Al$_{2}$Se$_{2}$Te (space group Immm, orthorhombic)
functional: DFT-LDA
remark: doubtful
D(E) averaged from about 0.2 eV below to about 0.2 eV above E$_{F}$: 0.246 states/eV per atom